Simulation summary

Compound; Functional; Remark; Result
P63/mmc Ti(10-10) on Immm Rb2PtS2(011); r²SCAN+rVV10; this method failed a lab check: work of separation; work of separation W_sep 1.09 J m⁻²
CoPt (001)/cubic CdS (100); r²SCAN+rVV10; this method failed a lab check: work of separation; work of separation W_sep 2.45 J m⁻²
Ni2In3 (0001)/MgB2 (10-11); r²SCAN+rVV10; -; "work of separation W_sep 1.64 J m⁻²; minimum interfacial distance 2.12 Å; contact potential difference 0.767 eV"
Pnma Pd3B(001) on Cmcm Sr2Ta2O7(010); r²SCAN+rVV10; this method failed a lab check: work of separation; work of separation W_sep 1.03 J m⁻²
AgBr (110)/BAs (110); r²SCAN+rVV10; -; "work of separation W_sep 0.914 J m⁻²; minimum interfacial distance 2.07 Å; interface dipole potential -0.0673 eV"
HfW2 (111)/ZrW2 (111); r²SCAN+rVV10; -; "work of separation W_sep 7.36 J m⁻²; minimum interfacial distance 2.67 Å; contact potential difference -1.36 eV"
AlInAs2 (001) [zincblende (100)]/PbS (100); r²SCAN+rVV10; -; "work of separation W_sep 0.763 J m⁻²; minimum interfacial distance 2.77 Å; interface dipole potential 0.480 eV"
Ga2Se3 (010)/DyNiSb (110); r²SCAN+rVV10; -; "work of separation W_sep 1.37 J m⁻²; minimum interfacial distance 2.21 Å; interface dipole potential 0.853 eV"
CaAgAs (0001)/hexagonal MoTe2 (0001); r²SCAN+rVV10; -; "work of separation W_sep 0.483 J m⁻²; minimum interfacial distance 3.24 Å; interface dipole potential -1.54 eV"
F-43m AlSb(110) on F-43m ScPtSb(110), fit 2; r²SCAN+rVV10; -; "work of separation W_sep 1.48 J m⁻²; minimum interfacial distance 2.44 Å; interface dipole potential 0.223 eV"
In (001)/K2S3 (010); r²SCAN+rVV10; this method failed a lab check: work of separation; work of separation W_sep 0.784 J m⁻²
Pm-3m YZn(111) on Fm-3m Co(111); r²SCAN+rVV10; -; "work of separation W_sep 3.34 J m⁻²; minimum interfacial distance 2.46 Å; contact potential difference -1.31 eV"
Cu6Sn5 (001)/FePt (100); r²SCAN+rVV10; -; "work of separation W_sep 3.41 J m⁻²; minimum interfacial distance 2.52 Å; contact potential difference -0.125 eV"
InAs (110)/CuGaO2 (01-12); r²SCAN+rVV10; -; "work of separation W_sep 0.876 J m⁻²; minimum interfacial distance 2.34 Å; interface dipole potential -0.0923 eV"
Cd2GeAs4 (001)/Zr3GeO8 (001); r²SCAN+rVV10; -; "work of separation W_sep 0.568 J m⁻²; minimum interfacial distance 2.44 Å; interface dipole potential -0.685 eV"
ZrRh3 (100)/Cu (100); r²SCAN+rVV10; -; "work of separation W_sep 3.59 J m⁻²; minimum interfacial distance 2.39 Å; contact potential difference 0.199 eV"
Ir(001) on La2SiO5(−101) (X1 oxyorthosilicate structure); r²SCAN+rVV10; this method failed a lab check: a work of adhesion's change between two substrates; "work of separation W_sep 1.38 J m⁻²; adhesion energy W_ad (capped at twice the metal's surface energy) 1.38 J m⁻²; contact angle (CA) 128 deg"
Cu(111) on Ga2O3(100) (β-gallia structure); r²SCAN+rVV10; this method failed a lab check: a work of adhesion's change between two substrates; "work of separation W_sep 0.800 J m⁻²; adhesion energy W_ad (capped at twice the metal's surface energy) 0.800 J m⁻²; contact angle (CA) 125 deg"
Co3O4 (110)/InP (110); r²SCAN+rVV10; -; "work of separation W_sep 1.46 J m⁻²; minimum interfacial distance 1.65 Å; interface dipole potential 0.508 eV"
Cr3Si (110)/CoSb3 (110); r²SCAN+rVV10; this method failed a lab check: work of separation; work of separation W_sep 3.73 J m⁻²
R-3m Sr2NI(0001) on Fm-3m Be2C(111); r²SCAN+rVV10; -; "work of separation W_sep 0.212 J m⁻²; minimum interfacial distance 3.01 Å; interface dipole potential 0.138 eV"
TiH2 (101)/Ca2Al2O5 (110); r²SCAN+rVV10; this method failed a lab check: work of separation; work of separation W_sep 0.992 J m⁻²
Im-3m Nb(110) on R-3c Ni3C(11-23), fit 3; r²SCAN+rVV10; -; "work of separation W_sep 5.05 J m⁻²; minimum interfacial distance 2.09 Å; contact potential difference -0.594 eV"
Pm-3m KMgF3(100) on Pa-3 RuS2(100); r²SCAN+rVV10; -; "work of separation W_sep 0.619 J m⁻²; minimum interfacial distance 2.65 Å; interface dipole potential 0.496 eV"